Calculated properties

Within r2SCAN, monoclinic TiBaP2 (C2/m) is found to have a volume of 22.8 Å³/atom.